Calculated properties

An O atom (neighbours In at 2.03 Å (which has 5 O), In at 2.04 Å (5 O), In at 2.36 Å (6 O); 3.99 Å from the defect) at an O vacancy (charge 0; the missing O was bonded to 1 In, 1 Ga and 2 Zn; nearest metals In at 1.6 Å, Zn at 1.8 Å, Ga at 2.3 Å, Zn at 2.8 Å and Ga at 3.4 Å) in amorphous phase of InGaZnO4 (270 K/ps quench) (1 eV broadening, energy scale calibrated to ZnO's measured peak) was studied in r2SCAN with half a core hole (remark: not checked against measurements; a learned potential made the glass), where its O K-edge absorption intensity at the top of peak 1 of 4 (as a cross section) equals 1.06 Mb, its oxygen K-edge photoabsorption cross section at peak 2 of 4 equals 0.65 Mb, its σ_peak (O K-edge XAS, peak 3 of 4) equals 1.00 Mb and its O K-edge NEXAFS peak height (absolute cross section, 4th of 4 peaks) equals 0.59 Mb.